## Al3Ga3P2As3Sb (Cm)
SCAN results
remark: doubtful: it includes the strain energy of another functional's geometry
mixing energy relative to Ga6P2As3Sb and Al6P2As3Sb in the Cm structure: -2.459 meV per atom